Calculated properties

formula; space group; theory; result
VO2; P-1; r2SCAN+U; "r.m.s. amplitude of vibration of vanadium parallel to the a axis at 298 K 0.067 Å; rms vibrational amplitude of V in the b direction at 298 K 0.068 Å; rms displacement of V along c at 298 K 0.067 Å; r.m.s. amplitude of vibration of oxygen parallel to the a axis at 298 K 0.082 Å; rms vibrational amplitude of O in the b direction at 298 K 0.082 Å; rms displacement of O along c at 298 K 0.083 Å"
BaC₂O₄·2H₂O; P2₁/c, monoclinic; r2SCAN+rVV10; "r.m.s. amplitude of vibration of barium parallel to the a axis at 298 K 0.117 Å; rms vibrational amplitude of Ba in the b direction at 298 K 0.094 Å; rms displacement of Ba along c at 298 K 0.106 Å; r.m.s. amplitude of vibration of hydrogen parallel to the a axis at 298 K 0.172 Å; rms vibrational amplitude of H in the b direction at 298 K 0.172 Å; rms displacement of H along c at 298 K 0.188 Å"